Computed values

r²SCAN predicts that Ca3Mg6Sb2NAs3 (space group P31m, #157) has a hole conductivity effective mass (directional harmonic mean) of 0.465 mₑ.

HLE17 predicts that CuAlSe2 (space group P42/m) has a hole conductivity effective mass (directional harmonic mean) of 1.137 mₑ.

SCAN predicts that K4NaLiB2P4 (space group Cm, #8) (at 3 GPa) has a hole conductivity effective mass (directional harmonic mean) of 1.075 mₑ and a median of the energy distribution of optical transitions of 4.732 eV.

AM05 predicts that AlSnO3 (space group P-31m) has a hole conductivity effective mass (directional harmonic mean) of 0.493 mₑ.

EV93 gives wurtzite gallium phosphide (+3% shear strain between [1-100] and [0001]) a hole conductivity effective mass (directional harmonic mean) of 0.333 mₑ. Experimentally, unstrained GaP (F-43m) has a hole mass of 0.67 m_e (300 K).

GGA-PBEsol gives ScPb2TaO6 (space group P21/c) (remark: doubtful) a hole conductivity effective mass (directional harmonic mean) of 0.692 mₑ.

GGA-PBEsol predicts that Pb3Cd2Se5 (space group R-3m) (+2% uniaxial strain along [11-20], other dimensions held) (remark: doubtful: the gap is so narrow that the bands may be inverted) has a hole conductivity effective mass (directional harmonic mean) of 0.224 mₑ.

LDA predicts that HgSiCl6 (space group R-3, #148) has a hole conductivity effective mass (directional harmonic mean) of 1.559 mₑ.

r²SCAN gives In2Ga3Al2P7 (space group R3m) (-1.5% uniaxial strain along [1-100]) a hole conductivity effective mass (directional harmonic mean) of 0.329 mₑ, a strain energy of 1.940 meV atom⁻¹ and a uniaxial stress σ (positive in tension) of -1.869 GPa.

GGA-PBEsol gives Y3InS6 (space group Cmc21) (on the lattice of Bi3InS6) (remark: doubtful) a hole conductivity effective mass (directional harmonic mean) of 0.709 mₑ.

HSE gives CsMg2I5 (space group C2, #5) (remark: doubtful) a hole conductivity effective mass (directional harmonic mean) of 1.650 mₑ.

TM gives Pd2GeS6 (space group C2/m, #12) a hole conductivity effective mass (directional harmonic mean) of 1.131 mₑ and a median of the energy distribution of optical transitions of 2.476 eV.